DFT results

Task: estimate the HSE06 result for V₈Mo(100) surface (space group I4/mmm) (film 4.5 angstroms in thickness).
Answer: calculated electronic band gap 0.00 eV

Task: estimate the r2SCAN+SOC result for Nb3Zn (space group Pm-3n).
Answer: electronic density of states near the Fermi level (within about 0.4 eV) 1.191 states/eV per atom

Task: estimate the PBEsol result for Ti₃WAl₂C₂(112̄0) surface (space group P3m1) (film 4.5 angstroms in thickness).
Answer: electronic density of states near the Fermi level (within about 0.2 eV) 0.741 states/eV per atom

Task: estimate the LDA result for Pd₂PtAu₇Ag (space group Cm).
Answer: electronic density of states near the Fermi level (within about 0.4 eV) 0.398 states/eV per atom

Q: What does HSE06 give for MnFe2Ni (space group P3m1)?
A: The net magnetization is 2.69 μB per atom.

Q: What does rev-vdW-DF2 give for RbKSe₅(010) surface (space group Cm) (film 21.0 angstroms in thickness)?
A: The calculated electronic band gap is 0.88 eV.

Q: What does HSE06 give for Pt substituting for Au (next to 6 Au and 8 La) in La2Au3 (space group I4/mmm) (1 in 15)?
A: The electronic density of states near the Fermi level (within about 0.4 eV) is 0.476 states/eV per atom.

Q: What does GAM give for Sn on the Sb site in CdAlSbSe (space group R3m) (1 out of 16) (remark: doubtful)?
A: The total spin moment ms of the cell is 0.494 μB and the maximum spin magnetic moment on a single atom is 0.062 μB.